Relaxed structures from a DFT study of the etch step HCl(g) → Cl (on 1 Zn) + H (on 1 S), with the surface's Zn-S parted (HCl splitting its H-Cl bond, starting over Zn and S) on bare zinc-blende ZnS(110)

They can include metastable forms, forms that only their symmetry keeps from distorting, and reference structures, such as a clean host or a free molecule. Many lattices were held, and may come from another functional. Learned potentials proposed many of the starting structures, and made any amorphous part.

A slab (1 Cl, 1 H, 30 S and 30 Zn atoms), relaxed in r2SCAN+rVV10 with the first 24 atoms held:
62
Lattice="11.3905 0 0 0 10.7391 0 0 0 22.5" pbc="T T F"
S 1.898 3.935 6
S 5.695 3.935 6.001
S 9.492 3.935 6
S 1.898 9.304 6
S 5.695 9.304 6.001
S 9.492 9.304 6
Zn 0 5.002 6.551
Zn 3.797 5.002 6.551
Zn 7.594 5.002 6.551
Zn 0 10.372 6.551
Zn 3.797 10.372 6.551
Zn 7.594 10.372 6.551
S 0 1.351 8.039
S 3.797 1.351 8.039
S 7.594 1.351 8.039
Zn 1.899 2.705 7.959
Zn 5.695 2.704 7.959
Zn 9.492 2.705 7.959
S 0 6.721 8.039
S 3.797 6.72 8.039
S 7.594 6.72 8.039
Zn 1.899 8.074 7.959
Zn 5.695 8.073 7.959
Zn 9.492 8.074 7.959
Zn -0.001 0.004 9.939
Zn 3.795 0.001 9.945
Zn 7.595 0.002 9.939
S 1.896 4.006 9.933
S 5.696 4.007 9.934
S 9.491 4.004 9.936
Zn 3.794 5.369 9.933
Zn 7.596 5.371 9.937
Zn 11.388 5.372 9.936
S 1.897 9.379 9.93
S 5.695 9.378 9.933
S 9.492 9.377 9.934
S 0.001 1.356 11.836
S 3.797 1.356 11.829
S 7.588 1.354 11.836
S 0.003 6.732 11.825
S 3.794 6.731 11.819
S 7.588 6.733 11.824
Zn 1.904 2.707 11.906
Zn 5.688 2.713 11.908
Zn 9.488 2.703 11.91
Zn 1.905 8.095 11.907
Zn 5.683 8.091 11.908
Zn 9.49 8.076 11.907
Zn 3.795 5.021 13.305
Zn 7.595 5.019 13.31
Zn 11.389 5.016 13.311
Zn 0.002 10.37 13.32
Zn 7.59 10.37 13.321
Zn 3.794 10.482 13.448
S 1.9 3.95 13.864
S 9.491 3.947 13.863
S 5.694 3.955 13.865
S 1.9 9.304 13.864
S 5.691 9.306 13.866
S 9.491 9.307 13.868
Cl 3.8 1.239 15.673
H 3.96 0.15 16.334

A slab (1 Cl, 1 H, 30 S and 30 Zn atoms), relaxed in r2SCAN+rVV10 with the first 24 atoms held:
62
Lattice="11.3905 0 0 0 10.7391 0 0 0 22.5" pbc="T T F"
S 1.898 3.935 6
S 5.695 3.935 6.001
S 9.492 3.935 6
S 1.898 9.304 6
S 5.695 9.304 6.001
S 9.492 9.304 6
Zn 0 5.002 6.551
Zn 3.797 5.002 6.551
Zn 7.594 5.002 6.551
Zn 0 10.372 6.551
Zn 3.797 10.372 6.551
Zn 7.594 10.372 6.551
S 0 1.351 8.039
S 3.797 1.351 8.039
S 7.594 1.351 8.039
Zn 1.899 2.705 7.959
Zn 5.695 2.704 7.959
Zn 9.492 2.705 7.959
S 0 6.721 8.039
S 3.797 6.72 8.039
S 7.594 6.72 8.039
Zn 1.899 8.074 7.959
Zn 5.695 8.073 7.959
Zn 9.492 8.074 7.959
Zn 11.383 0.011 9.94
S 1.895 4.029 9.904
S 5.701 3.993 9.946
S 9.494 3.989 9.941
Zn 3.81 5.369 9.936
Zn 7.6 5.355 9.927
Zn 11.379 5.377 9.937
S 1.892 9.388 9.916
S 5.691 9.386 9.945
S 9.491 9.382 9.932
Zn 3.785 10.738 9.949
Zn 7.596 0.009 9.952
S 0.006 1.36 11.834
S 3.786 1.377 11.8
S 0.04 6.735 11.819
S 3.79 6.723 11.828
S 7.617 6.737 11.791
S 7.571 1.328 11.882
Zn 9.482 2.696 11.927
Zn 1.9 2.751 11.857
Zn 1.933 8.13 11.889
Zn 5.676 8.051 11.858
Zn 9.529 8.067 11.894
Zn 5.675 2.731 11.967
Zn 0.016 5.016 13.309
Zn 3.805 5.013 13.339
Zn 7.61 5.043 13.304
Zn 0.029 10.363 13.306
Zn 7.72 10.357 13.349
Zn 3.282 0.332 13.756
S 1.906 3.929 13.849
S 5.722 3.994 13.886
S 9.501 3.962 13.857
S 1.921 9.307 13.863
S 9.582 9.255 13.88
S 6.066 8.927 13.993
H 5.131 9.83 14.369
Cl 4.321 1.019 15.513

A slab (1 Cl, 1 H, 30 S and 30 Zn atoms), relaxed in r2SCAN+rVV10 with the first 24 atoms held:
62
Lattice="11.3905 0 0 0 10.7391 0 0 0 22.5" pbc="T T F"
S 1.898 3.935 6
S 5.695 3.935 6.001
S 9.492 3.935 6
S 1.898 9.304 6
S 5.695 9.304 6.001
S 9.492 9.304 6
Zn 0 5.002 6.551
Zn 3.797 5.002 6.551
Zn 7.594 5.002 6.551
Zn 0 10.372 6.551
Zn 3.797 10.372 6.551
Zn 7.594 10.372 6.551
S 0 1.351 8.039
S 3.797 1.351 8.039
S 7.594 1.351 8.039
Zn 1.899 2.705 7.959
Zn 5.695 2.704 7.959
Zn 9.492 2.705 7.959
S 0 6.721 8.039
S 3.797 6.72 8.039
S 7.594 6.72 8.039
Zn 1.899 8.074 7.959
Zn 5.695 8.073 7.959
Zn 9.492 8.074 7.959
Zn 7.593 0.001 9.941
Zn 11.386 0.002 9.941
S 1.892 4.018 9.92
S 5.695 4.001 9.937
S 9.483 4.002 9.942
Zn 3.804 5.368 9.928
Zn 7.587 5.376 9.942
Zn 11.374 5.373 9.935
S 1.893 9.377 9.926
S 5.696 9.376 9.933
S 9.492 9.373 9.936
Zn 3.797 10.735 9.945
S 3.791 1.341 11.827
S 7.583 1.349 11.839
S 11.386 1.351 11.844
Zn 1.907 2.684 11.844
S 0 6.718 11.832
S 3.795 6.739 11.808
S 7.573 6.74 11.83
Zn 5.679 2.694 11.908
Zn 9.481 2.694 11.912
Zn 1.901 8.101 11.905
Zn 5.669 8.125 11.935
Zn 9.482 8.075 11.913
Zn 3.853 5.039 13.286
Zn 7.602 5.021 13.306
Zn 11.356 5.004 13.312
Zn 7.553 10.372 13.341
Zn 11.371 10.354 13.329
Zn 3.736 10.55 13.561
S 1.929 3.964 13.807
S 5.711 3.942 13.866
S 9.485 3.926 13.88
S 1.869 9.28 13.86
S 5.645 9.34 13.888
S 9.461 9.307 13.867
H 2.74 2.412 14.879
Cl 3.413 1.426 15.508

A slab (1 Cl, 1 H, 30 S and 30 Zn atoms), relaxed in r2SCAN+rVV10 with the first 24 atoms held:
62
Lattice="11.3905 0 0 0 10.7391 0 0 0 22.5" pbc="T T F"
S 1.898 3.935 6
S 5.695 3.935 6.001
S 9.492 3.935 6
S 1.898 9.304 6
S 5.695 9.304 6.001
S 9.492 9.304 6
Zn 0 5.002 6.551
Zn 3.797 5.002 6.551
Zn 7.594 5.002 6.551
Zn 0 10.372 6.551
Zn 3.797 10.372 6.551
Zn 7.594 10.372 6.551
S 0 1.351 8.039
S 3.797 1.351 8.039
S 7.594 1.351 8.039
Zn 1.899 2.705 7.959
Zn 5.695 2.704 7.959
Zn 9.492 2.705 7.959
S 0 6.721 8.039
S 3.797 6.72 8.039
S 7.594 6.72 8.039
Zn 1.899 8.074 7.959
Zn 5.695 8.073 7.959
Zn 9.492 8.074 7.959
Zn 0.001 0.003 9.939
Zn 7.591 0.004 9.94
S 1.906 4.002 9.934
S 5.705 4.005 9.934
S 9.503 4.004 9.937
Zn 0.016 5.37 9.938
Zn 3.804 5.369 9.933
Zn 7.604 5.367 9.933
S 1.899 9.374 9.934
S 5.697 9.372 9.933
S 9.491 9.38 9.934
Zn 3.797 10.736 9.936
S 0.012 1.352 11.834
S 3.808 1.354 11.819
S 7.598 1.351 11.838
S 0.009 6.736 11.823
S 3.806 6.724 11.822
S 7.6 6.72 11.825
Zn 1.915 2.704 11.912
Zn 5.699 2.708 11.904
Zn 9.5 2.698 11.906
Zn 1.916 8.086 11.912
Zn 5.701 8.077 11.907
Zn 9.497 8.081 11.904
Zn 3.797 5.006 13.304
Zn 7.599 5 13.306
Zn 11.384 5.017 13.305
Zn 0.023 10.367 13.315
Zn 7.608 10.364 13.32
Zn 3.826 10.482 13.436
S 5.696 3.94 13.868
S 9.496 3.938 13.866
S 1.895 3.951 13.862
S 1.925 9.312 13.865
S 5.711 9.295 13.859
S 9.511 9.305 13.868
Cl 3.813 1.222 15.68
H 3.396 0.16 16.269
